Computed values

r2SCAN+rVV10 run on (11-20) 180° domain wall in R3c LiTaO3, Y wall at +2% equibiaxial strain transverse to Ps finished: width 2ξ of the hyperbolic-tangent domain wall profile = 2.9 angstrom